Eu2Si (001) surface [Pnma]
functional: r²SCAN
remark: on (001), next to Eu
r²SCAN barrier height ΔE‡ for dissociating adsorbed NH3: 0.56 eV
r²SCAN transition state energy for dissociative chemisorption of NH3: -0.133 eV

BaIn [Cmcm], (010) surface
functional: r²SCAN
remark: on (010), N next to Ba, H to Ba and In
r²SCAN barrier height ΔE‡ for dissociating adsorbed NH3: 0.91 eV
r²SCAN barrier height E_b for dissociative chemisorption of gaseous NH3: 0.30 eV
r²SCAN co-adsorption energy of adjacent NH3 fragments: -1.00 eV
r²SCAN transition state energy for dissociative chemisorption of NH3: 0.305 eV

Ga2Ag2ZrHf (11-20) surface [P-6m2]
functional: r²SCAN
remark: on (11−20), next to Hf
r²SCAN barrier height ΔE‡ for dissociating adsorbed NH3: 0.79 eV
r²SCAN transition state energy for dissociative chemisorption of NH3: -0.478 eV

Ni2MgLaGe2 (10-12) surface [P-3m1]
functional: r²SCAN
remark: on (10−12), nearest to Ge and La
r²SCAN barrier height ΔE‡ for dissociating adsorbed NH3: 1.30 eV
r²SCAN barrier height E_b for dissociative chemisorption of gaseous NH3: 0.37 eV
r²SCAN co-adsorption energy of adjacent NH3 fragments: -0.52 eV
r²SCAN transition state energy for dissociative chemisorption of NH3: 0.373 eV

ErTl7 [Fm-3m], (111) surface
functional: r²SCAN
remark: on the ErTl3 side of (111), N next to Er, H to Er and Tl
r²SCAN barrier height ΔE‡ for dissociating adsorbed NH3: 1.38 eV
r²SCAN barrier height E_b for dissociative chemisorption of gaseous NH3: 0.36 eV
r²SCAN transition state energy for dissociative chemisorption of NH3: 0.356 eV

Sc3Si2 (211) surface [P4/mbm]
functional: r²SCAN
remark: on (211), N next to Sc, H to Sc and Si
r²SCAN barrier height ΔE‡ for dissociating adsorbed NH3: 0.52 eV
r²SCAN co-adsorption energy of adjacent NH3 fragments: -2.20 eV
r²SCAN transition state energy for dissociative chemisorption of NH3: -0.879 eV

Th4GeAs3 (100) surface [Pm-3m]
functional: r²SCAN
remark: on the Th2GeAs side of (100), N next to Th, H to Ge and Th
r²SCAN barrier height ΔE‡ for dissociating adsorbed NH3: 1.01 eV
r²SCAN barrier height E_b for dissociative chemisorption of gaseous NH3: 0.10 eV
r²SCAN co-adsorption energy of adjacent NH3 fragments: -0.55 eV
r²SCAN transition state energy for dissociative chemisorption of NH3: 0.102 eV

TiCu2Te3 (20-1) surface [C2/m]
functional: r²SCAN
remark: on (20−1), N next to Ti, H to Te and Ti
r²SCAN barrier height ΔE‡ for dissociating adsorbed NH3: 1.99 eV
r²SCAN barrier height E_b for dissociative chemisorption of gaseous NH3: 1.09 eV
r²SCAN co-adsorption energy of adjacent NH3 fragments: 1.02 eV
r²SCAN transition state energy for dissociative chemisorption of NH3: 1.09 eV

Sc4Sb3 (100) surface [I-43d]
functional: r²SCAN
remark: on the second side of (100), next to Sc
r²SCAN barrier height ΔE‡ for dissociating adsorbed NH3: 0.76 eV
r²SCAN co-adsorption energy of adjacent NH3 fragments: -2.07 eV
r²SCAN transition state energy for dissociative chemisorption of NH3: -0.595 eV

ZrZn [Pm-3m], (100) surface
functional: r²SCAN
remark: on the Zr side of (100), next to Zr
r²SCAN barrier height ΔE‡ for dissociating adsorbed NH3: 0.43 eV
r²SCAN co-adsorption energy of adjacent NH3 fragments: -3.11 eV
r²SCAN transition state energy for dissociative chemisorption of NH3: -0.826 eV

FeRe2Si (001) surface [Imm2]
functional: r²SCAN
remark: on the ReFe side of (001), N next to Re, H to Fe and Re
r²SCAN barrier height ΔE‡ for dissociating adsorbed NH3: 1.07 eV
r²SCAN transition state energy for dissociative chemisorption of NH3: -0.024 eV

rocksalt ZrP (100) surface
functional: r²SCAN
remark: on (100), N next to Zr, H to P and Zr
r²SCAN barrier height ΔE‡ for dissociating adsorbed NH3: 1.75 eV
r²SCAN barrier height E_b for dissociative chemisorption of gaseous NH3: 0.87 eV
r²SCAN co-adsorption energy of adjacent NH3 fragments: 0.87 eV
r²SCAN transition state energy for dissociative chemisorption of NH3: 0.873 eV